First-principles data

GaAg₂Rb₂CsS₄ (space group #14), temperature: 300 | r2SCAN+rVV10 | c-axis phonon thermal conductivity κph at T = 300 K (Boltzmann transport equation, r²SCAN meta-GGA) 0.21 W/(m K)